crystal	space group	system	method	remark	surface formation energy [J m⁻²]
C3Ge2Si5(100) surface	No. 5	15.3 Å thick	LAK	doubtful: it includes the strain energy of another functional's geometry	1.7